Calculations on a neutral Se atom on As's site in clean GaAs(001)-c(4×4)β surface (A = 1.28 nm² per surface cell) with RPBE//r²SCAN+rVV10 (remark: r2SCAN+rVV10 missed its lab check; may include the trapping of the dopant's carrier; the dopant has lost some of that site's bonds) yield a segregation energy from the eighth atomic layer to the second atomic layer (a fourfold site next to two anions) (negative if favourable) of -0.10 eV and a segregation energy from the eighth atomic layer to the second atomic layer (a threefold site next to one anion) (negative if favourable) of -0.60 eV.

With hybrid DFT (HSE06), we obtain for Li on Zn's site next to Li on Zn's site in InGaZnO4 [P2/m] (with its cations ordered, net spin 0 μB at charge 0 and 1 μB at charge -1, in a metastable form at charge -1) a (0/-) level relative to the valence band maximum of 0.90 eV and a (0/-) level's depth below the conduction band minimum of 2.12 eV.

Calculations on the MeCpPtMe3 + TiCl4 → MeCpPtMe2Cl + Ti(CH3)Cl3 exchange in the gas phase with ωB97X-D3(BJ) yield an interatomic distance R(Pt-Cl) of the newly created bond in the first product of 2.32 Å, a BO_Mayer(Pt–Cl) of the new bond in product 1 of 0.79, a partial atomic charge (Hirshfeld) on Pt in product 1 of 0.49 e, a r_Ti–C (new bond in product 2) of 2.01 Å, a MBO of the newly formed Ti–C bond in product 2 of 1.20 and a charge on the titanium centre in the second product by Hirshfeld partitioning of 0.45 e.

With DFT (r2SCAN), we obtain for vacancy-mediated migration of Au in intermetallic Ru2Al3 [I4/mmm] (starting from an Au_Al–V_Al pair, whose minimum-energy arrangement puts Au on the Ru sublattice) a Bader charge of Au in the lowest-energy configuration of -1.67 e, an Au magnetic moment in the lowest-energy configuration of 0.01 Bohr magnetons, a relaxation volume in the lowest-energy state of -1.9 Å3, a nearest gold-aluminum separation in the lowest-energy state of 2.59 Å and a nearest gold-ruthenium separation in the lowest-energy state of 2.73 Å.

Calculations on the etch step (*Ge)SiF3 + HCl(g) → *GeH + SiClF3(g) (HCl breaking the last Si-Ge back bond) on Ge(111), with one H on each top Ge atom (1.25 nm² cell) with transition-state theory on HSE06-D3(BJ)//r²SCAN+rVV10 (remark: r2SCAN+rVV10 missed its lab check on barriers) yield a log10 of the forward rate per vacant site (s⁻¹) from the gas at a reactant partial pressure of 1 Torr and 25 °C of -20.9, a log10 of the forward rate per vacant site (s⁻¹) from the gas at a reactant partial pressure of 1 Torr and 250 °C of -10.8, a log10 of the forward rate per vacant site (s⁻¹) from the gas at a reactant partial pressure of 1 Torr and 600 °C of -5.3, a log10 of the rate constant in s⁻¹ for reaction from the adsorbed state at 25 °C of -15.2 and a log10 of the rate constant in s⁻¹ for reaction from the adsorbed state at 250 °C of -3.8.

Calculations on the reaction 1/2 O2(g) → O(surface) on niobium (110) surface, bare before adsorption, with 3.3 × 10¹⁴ O atoms/cm² adsorbed (surface area of 0.92 nm² per cell) with RPBE//r²SCAN+rVV10 (remark: r2SCAN+rVV10 missed its lab check) yield a cumulative average reaction energy up to this coverage, starting from zero of -4.52 eV and a mean differential reaction energy over the coverage step from 1.1 per nm² to this coverage of -4.57 eV.

Calculations on the product complex for the gas-phase ligand-exchange reaction Co(CH2CHCH2)(CO)3 + SiH2I2 → CoI(CO)3 + SiH2ICH2CHCH2 (singlet state) with PW6B95-D3(BJ)//ωB97X-D3(BJ) (remark: not checked against measurements) yield a H − H(separated reactants) at 298 K of -29.3 kJ/mol.

Calculations on a Sb atom (in C4H10O2Sb; bonded to 2 O, and to Si of the surface) of the adsorbed product of the step Si-H* + Sb(OEt)3 → Si-Sb(OEt)2* + EtOH on hydrogen-passivated Si(100)-2×1 surface with a single H on every dimer atom (surface coverage 0.85 nm⁻²) with r²SCAN on r²SCAN+rVV10 geometries (remark: the product may have lower forms; less sure, as electrons probably drifted into a level that the hole pulls down) yield a final-state partial charge on Sb from Bader analysis, including the charge of the core hole of 1.27 e and an extra electrons in the adsorbate's Bader volumes with the core hole relative to the ground state (overestimate of charge transfer) of 0.65.

With r²SCAN ΔSCF on r²SCAN+rVV10 geometries, we obtain for a C atom (in CH3Al; bonded to 3 H and Al) of the adsorbed product of the step AlMe2* → AlMe* + Me* (earlier: AlMe3 monomer dissociates at its bond to Me) on pristine tungsten (110) substrate (surface coverage 0.88 nm⁻²) (remark: not checked against measurements; the product may have lower forms) an initial-state part of the C 1s shift (relative to C bonded to 3 H and Al in gaseous AlMe3, after adding the adsorbate-free surface's work function) of 0.94 eV.

With RPBE, we obtain for F diffusion along the symmetrical [1-10] tilt boundary (Σ = 3, (112) boundary plane) in face-centred cubic Ir (remark: the same calculation in r2SCAN missed its lab check) an energy barrier for migration along [1-10] of the pair formed by F on an Ir site and an Ir vacancy of 1.77 eV, an energy barrier for migration along [11-1] of the pair formed by F on an Ir site and an Ir vacancy of 2.04 eV, an energy barrier for interstitial fluorine migration parallel to [1-10] of 0.76 eV and an energy barrier for interstitial fluorine migration parallel to [11-1] of 2.46 eV.

With DFT (r2SCAN), we obtain for one O atom captured by the C monovacancy in Ti3SiC2 (titanium silicon carbide) [P63/mmc] (remark: not checked against measurements; the lowest interstitial has a host atom off its site, which may take a high barrier to reach) a common logarithm of the vacancy content per matrix atom that puts half of the O in O–vacancy complexes at 100 °C of -46.2, a common logarithm of the vacancy content per matrix atom that puts half of the O in O–vacancy complexes at 400 °C of -25.6 and a common logarithm of the vacancy content per matrix atom that puts half of the O in O–vacancy complexes at 800 °C of -16.0.

Calculations on an O atom (bonded to 1 In and 2 Ga; 2.77 Å from the defect) at an O vacancy (charge +2; the missing O was bonded to 3 Ga; nearest metals Ga at 1.6 Å, Ga at 2.0 Å, Ga at 2.1 Å, In at 2.9 Å and Ga at 3.6 Å) in amorphous In-Ga-O with In:Ga = 1:5 with LAK on r²SCAN geometries (remark: such values missed their lab check; a learned potential made the glass) yield an electric quadrupole coupling constant C_Q of the O-17 nucleus of 5.38 MHz.

Calculations on the silylation channel of the gas-phase SiBr4 + Si2Cl6 reaction leading to SiBr3SiCl3 + SiBrCl3 with transition-state theory with Eckart tunneling on r²SCAN-D4//ωB97X-D3(BJ) (remark: not checked against measurements) yield a log₁₀ of the rate coefficient in cm³ molecule⁻¹ s⁻¹ at 100 °C in the high-pressure limit of -60.6, a log₁₀ of the rate coefficient in cm³ molecule⁻¹ s⁻¹ at 200 °C in the high-pressure limit of -51.0, a log₁₀ of the rate coefficient in cm³ molecule⁻¹ s⁻¹ at 300 °C in the high-pressure limit of -44.8 and a log₁₀ of the rate coefficient in cm³ molecule⁻¹ s⁻¹ at 400 °C in the high-pressure limit of -40.4.

Calculations on the aqueous cleavage of the Si-Ge bond of SiH(GeH3)(OH)-GeH3 (a cluster model of SiGe) by NH2O⁻ (3 further explicit waters, etchant at 1 mol/L, associative path) with ωB97M-V/C-PCM//B3LYP-D4 (remark: this method missed its lab check; ωB97M-V's barriers for Ge and SiGe are far above those from measured etch rates) yield a Gibbs free energy barrier at 25 °C (largest rise from the reactants or any preceding minimum) of 37.9 kJ/mol and a log10 of the pseudo-first-order Eyring rate constant per bond in s⁻¹ at 25 °C and 1 mol/L etchant of 6.1.

With PBEsol on HSE06 geometries, we obtain for Ir on the Hf site (Ir_Hf) in monoclinic hafnium oxide [P21/c] (charge +2, spin 3/2, about C1 symmetry, nucleus: Hf with 7 O at 2.03 to 2.23 Å, 3.21 Å from the atom with the most spin) (remark: hardly checked against measurements for such a metal; the ground state is unsure; the isotropic part lacks core polarization) a ¹⁷⁷Hf isotropic hyperfine parameter a_iso of 7.04 MHz and an axial part (A∥ − A_iso)/2 of the ¹⁷⁷Hf hyperfine tensor of 1.03 MHz.

With rev-vdW-DF2//r²SCAN+rVV10, we obtain for the reaction AsH3(g) + Cl* → AsH2* + HCl(g) (exchange with a surface group; the molecule's H atom bonds to the surface group's Cl atom, and the rest of the molecule stays on the surface) at a surface In atom on otherwise clean InP(111)A-2×2 (a neighbouring P bears H, 1.80 nm² cell) (remark: not checked against measurements) a ΔE_ads before reaction (negative if bound) of -0.45 eV, a reaction energy from separated reactants to separated products of 0.87 eV, a reaction energy from separated reactants to adsorbed products, before desorption of 0.47 eV and a product desorption energy of 0.40 eV.